FeV3 (space group Pm-3n) was studied in OFR2, where its density of states within about 0.4 eV of the Fermi level equals 0.839 states/eV per atom. Within r²SCAN+SOC, the (110) surface plane of Pd4RhCa5 (space group P4/mmm) (5.0 Å slab) is found to have a density of states within about 0.2 eV of the Fermi level of 0.431 states/eV per atom.